First-principles data

Calculations on USb<sub>2</sub>O<sub>6</sub> [C2/m, no. 12] with r2SCAN+rVV10 yield a highest phonon frequency of 901 cm-1, a highest longitudinal phonon frequency at gamma of 901 cm-1, a mean phonon frequency of 326 cm-1, a Debye temperature of the mean phonon frequency of 625 K, a widest phonon gap of 32 cm-1 and a zero point energy of 60.6 meV/atom.
Calculations on Ni<sub>2</sub>Sr<sub>3</sub>O<sub>5</sub> [Immm, no. 71] with r2SCAN+U yield a highest phonon frequency of 686 cm-1, a highest longitudinal phonon frequency at gamma of 670 cm-1, a mean phonon frequency of 286 cm-1, a Debye temperature of the mean phonon frequency of 548 K, a widest phonon gap of 11 cm-1 and a zero point energy of 53.1 meV/atom.
Calculations on zircon-type HoAsO<sub>4</sub> with DFT (r2SCAN) yield a highest phonon frequency of 948 cm-1, a highest longitudinal phonon frequency at gamma of 940 cm-1, a mean phonon frequency of 392 cm-1, a Debye temperature of the mean phonon frequency of 752 K, a widest phonon gap of 259 cm-1 and a zero point energy of 72.9 meV/atom.
Calculations on Mg<sub>4</sub>P<sub>6</sub>N<sub>12</sub>Te [I-43m, no. 217] with DFT (r2SCAN) yield a highest phonon frequency of 1192 cm-1, a mean phonon frequency of 559 cm-1, a Debye temperature of the mean phonon frequency of 1072 K, a widest phonon gap of 60 cm-1, a zero point energy of 103.9 meV/atom and an isochoric specific heat at 298 K of 0.583 J/(g K).